CaAgCuSi2 in I-4m2, (100) surface, 6.2 Å film by r2SCAN meta-GGA -> density of states N(E) averaged over approximately EF ± 0.2 eV 0.306 states/eV per atom